chalcopyrite BeSiAs₂ | HSE06 with spin-orbit coupling where it matters, over all directions | CBM effective mass: 0.36 m_e
In3SbSe6 (C2/m) | HSE06 with spin-orbit coupling where it matters, over all directions | CBM effective mass: 0.43 m_e
K₂Zn₃Se₄ (Ibam) | HSE06 with spin-orbit coupling where it matters, over all directions | CBM effective mass: 0.22 m_e
chalcopyrite magnesium germanium arsenide | HSE06 with spin-orbit coupling where it matters, over all directions | CBM effective mass: 0.12 m_e
SrSi₂O₅ (C2/c) | r2SCAN, without spin-orbit coupling, over all directions | CBM effective mass: 0.49 m_e
zinc-blende beryllium polonide (F4̄3m) | r2SCAN, without spin-orbit coupling, over all directions | CBM effective mass: 0.37 m_e
Hg3SbI2Cl (Pm) | r2SCAN+rVV10, without spin-orbit coupling | CBM effective mass: 0.15 m_e
BaAu₂SnS₄ (C222₁) | HSE06 with spin-orbit coupling where it matters, over all directions | CBM effective mass: 0.41 m_e
Sr3Sc4O9 (R3) | r2SCAN, without spin-orbit coupling, over all directions | CBM effective mass: 2.17 m_e
Ag2MoCl6 (R-3) | HSE06 with spin-orbit coupling where it matters (remark: without spin-orbit coupling) | CBM effective mass: 1.61 m_e
Cu₂ZnSiSe₂S₂ (C2) | HSE06 with spin-orbit coupling where it matters, over all directions | CBM effective mass: 0.21 m_e
ZnInON (Pca2₁) | HSE06 with spin-orbit coupling where it matters, over all directions | CBM effective mass: 0.15 m_e
CuGeAsS (Pca2₁), carriers: electrons | HSE06 with spin-orbit coupling where it matters, over all directions | CBM effective mass: 0.46 m_e
Li₂ZrCl₆ (lithium zirconium chloride) (P3̄1m) | r2SCAN+rVV10, without spin-orbit coupling, over all directions | CBM effective mass: 5.00 m_e
Ga₅P₃Se₃ (Cc), carriers: electrons | HSE06 with spin-orbit coupling where it matters, over all directions | CBM effective mass: 0.46 m_e
Cd₃PI₂Cl (Pm), carriers: both | HSE06 with spin-orbit coupling where it matters | CBM effective mass: 0.22 m_e